Calculated properties

| Formula | Case | Method | Remark | Lower limit of log10 of the uptake rate on oxidised W over that on SiO2 (150 °C) | Lower limit of log10 of the uptake rate on oxidised W over that on SiO2 (350 °C) | Upper limit of log10 of the uptake rate on oxidised W over that on SiO2 (150 °C) | Upper limit of log10 of the uptake rate on oxidised W over that on SiO2 (350 °C) |
|---|---|---|---|---|---|---|---|
| natively oxidised tungsten (modelled by amorphous WO3 with 4.1 OH per square nanometre) against amorphous SiO2 with 4.1 OH per square nanometre | initial uptake of dichlorobis(cyclopentadienyl)hafnium with no inhibitor, p_precursor = 10 Pa | transition-state theory on HSE06-D3(BJ)//r2SCAN+rVV10 (no better than guessing on published processes) | r2SCAN+rVV10 missed its lab check on sticking probabilities; first steps on ideal surfaces, not a film's selectivity; one patch of a glass that a learned potential made; the limits are for a further step that takes 1 s or no time; the reference surface relaxed to a lower form; the slab has a lower form; this approach missed its lab check on selectivity; uptake on SiO2 may be too low; uptake on oxidised W may be too low | -0.1 | 1.9 | 1.7 | 3.2 |